Calculated properties

r2SCAN+rVV10 predicts that the ligand transfer F* + HBr → Br* + HF, which hands Br to a top In atom (originally bonded to 3 O and 3 F) on fluorinated bixbyite In2O3(111), with 3.4 F per nm² (1.78 nm² cell) has an equilibrium length of the newly formed Br-In bond in the optimized product structure of 2.75 Å.